Calculated properties

r2SCAN meta-GGA run on Nb₄N₃ (space group I4/mmm), Bᵢ migration, on the way B takes a site of N and pushes that atom out (remark: not checked against measurements; a lower path may have been missed) finished: energy barrier to diffusion parallel to the (001) plane uncorrected for zero-point vibrations = 4.42 eV, zero-point-corrected activation energy for migration in the (001) plane = 4.39 eV
RPBE on rescaled r2SCAN geometries run on Ta2N (space group P-31m), Ar migration by the interstitial mechanism (remark: not checked against measurements; the lowest interstitial has a host atom off its site, which may take a high barrier to reach; in the undisturbed crystal it would dissolve less, bind to vacancies more strongly and perhaps move faster; the small cell strains the saddle, raising its energy) finished: energy barrier to diffusion parallel to the (001) plane uncorrected for zero-point vibrations = 0.85 eV, ZPE-corrected (001) in-plane migration barrier (ZPE from r2SCAN) = 0.84 eV